Simulation summary

r2SCAN+rVV10 predicts that Ta$_2$HfSe$_6$ (space group C2/m) has a width of the hyperbolic region of 0.34 eV and an average interband ε₂ between 800 and 2500 nm of 10.
r2SCAN+rVV10 gives TcNa$_3$Br$_7$ (space group Cm) a Tc–Br nearest-neighbor distance of 2.51 Å and a Na–Br nearest-neighbor distance of 2.75 Å.
r2SCAN+rVV10 gives IrPCl2 (space group P3m1) a mean Bader basin volume V$_{Bader}$ of Ir of 17.2 Å³, a mean Bader basin volume V$_{Bader}$ of P of 12.1 Å³ and a mean Bader basin volume V$_{Bader}$ of Cl of 25.4 Å³.
r2SCAN+SOC predicts that GeCl2 (space group C2/c) has a hole-band spin splitting of 0.00 meV, a valence-band linear Rashba/Dresselhaus spin-splitting coefficient of 0.00 eV Å, an energy separation of the spin-split conduction bands of 0.00 meV and a conduction-band spin-splitting coefficient α of 0.00 eV Å.
HSE06 hybrid DFT gives SrZr2F10 (space group C2/c) a calculated minimum direct band gap of 8.22 eV and a calculated band gap with SOC of 8.22 eV.
r2SCAN meta-GGA gives Mo$_5$N$_6$ (space group P6$_3$/mcm) an unscreened Drude plasma energy of 1.60 eV, a minimum unscreened plasma energy over polarizations of 1.51 eV, a lowest plasmon energy of 13.82 eV, a solar absorptivity of the opaque material of 52 %, a light transmittance τ$_v$ of a 10 nm layer of 27 % and a width of the hyperbolic region of 0.00 eV.
r2SCAN meta-GGA predicts that Zr2TiIr3 (space group Imma) has a Ti–Ir nearest-neighbor distance of 2.65 Å, a Zr–Ir nearest-neighbor distance of 2.80 Å and a smallest zirconium–zirconium separation d$_{min}$ of 2.85 Å.
r2SCAN meta-GGA gives scandium tellurite (space group Pnma) a formation energy per atom of -2.09 eV per atom.
r2SCAN meta-GGA gives tungsten dinitride (space group Fd$\bar{3}$m) a cohesive energy including spin-orbit coupling of 6.01 eV per atom.
r2SCAN+rVV10 gives SrY4Te6 (space group Cmcm) a formation energy per atom of -1.71 eV per atom.
r2SCAN meta-GGA gives AlIn$_3$La$_3$Ge$_2$ (space group P$\bar{6}$2m) an ω$_p$ of 1.96 eV, an RMS Fermi velocity of 3.15 ×10⁵ m/s, a figure of merit ρ$_{0λ}$ of 44.1 ×10⁻¹⁶ Ω m², a minimum plasma frequency of 1.84 eV, a largest principal plasma frequency of 2.20 eV and a figure of merit ρλ along the optimal transport axis of 35.4 ×10⁻¹⁶ Ω m².
r2SCAN meta-GGA predicts that RuCaGe (space group P4/nmm) has a 450 nm reflectance of 38 %, a 550 nm reflectance of 45 %, a 633 nm reflectance of 45 % and a 650 nm reflectance of 46 %.
r2SCAN meta-GGA predicts that InAu$_4$Mg$_5$ (space group P4/mmm) has a 450 nm reflectance of 85 %, a 550 nm reflectance of 87 %, a 633 nm reflectance of 89 % and a 650 nm reflectance of 89 %.
r2SCAN+rVV10 predicts that Fr$_6$At$_2$Br$_3$ (space group C2/m) has a V/N of 60.5 Å3/atom.
r2SCAN meta-GGA predicts that Au$_4$CuMg$_3$ (space group P4/mmm) has an average interband ε₂ between 800 and 2500 nm of 34.
r2SCAN+U predicts that Mn$_3$NbP$_6$O$_{24}$ (space group R3) has a theoretical density of 3.25 g/cc.